| Formula | Space group | Functional | net spin moment [μB/atom] |
|---|---|---|---|
| Ti2Ni5Ir | Pbam | r2SCAN | 0.05 |
| CrSnV3Te8 | R3m | r2SCAN+rVV10 | 0.67 |
| UTeI | Pmmn | r2SCAN+rVV10 | 0.00 |
| Sc8Co2Ru | C2/m | r2SCAN | 0.00 |
| Lu4MnS7 | Cm | r2SCAN | 0.00 |
| Fe3Pt12Cu | P4/mmm | r2SCAN | 0.89 |
| Na5CrCl8 | Cmmm | r2SCAN+U+rVV10 | 0.21 |
| AmSe | Fm-3m | r2SCAN+rVV10 | 3.48 |
| CaLaCuFeO6 | Pc | r2SCAN+U | 0.00 |
| ZnNiSnO(PO4)2 | Pnma | r2SCAN+U | 0.14 |
| C14H12Cl2CuN4S2 | P21 | r2SCAN+rVV10 | 0.00 |
| BaCaLa2Co | P4/mmm | r2SCAN | 0.00 |
| SrMn5P3 | Cmcm | r2SCAN | 0.00 |
| Ba5Zn5Ga2 | C2/m | r2SCAN | 0.06 |
| LiCuP3O9 | P212121 | r2SCAN | 0.00 |
| Ba4Cu3SnO9 | Pm-3n | r2SCAN | 0.00 |
| Ni7Pt | Fm-3m | r2SCAN | 0.70 |
| K2ReBr4Cl2 | C2/m | r2SCAN+rVV10 | 0.00 |
| Tl2CaUTe4 | P2/m | r2SCAN+rVV10 | 0.00 |
| Ta3Ru4Zn | Pmmm | r2SCAN | 0.02 |
| CsBaUO4 | I4mm | r2SCAN+U | 0.00 |
| UNpNiOs | F-43m | r2SCAN | 0.00 |
| KGdNb6Cl18 | R3 | r2SCAN+rVV10 | 0.27 |
| Ca5MnCl12 | C2/m | r2SCAN+U+rVV10 | 0.28 |
| Sc2PdSi2 | C2/m | r2SCAN | 0.11 |
| K4CeY3Se8 | R-3m | r2SCAN+rVV10 | 0.06 |
| Ca2FeN2 | Pnma | r2SCAN | 0.00 |
| K2NaGdF6 | Fm-3m | r2SCAN | 0.70 |
| CoNi2Ir8 | C2/m | r2SCAN | 0.00 |
| Y5CN4 | R-3m | r2SCAN | 0.00 |
| Nb6PtAl | Pm-3 | r2SCAN | 0.10 |
| Rb3Np(PO4)2 | C2/m | r2SCAN | 0.29 |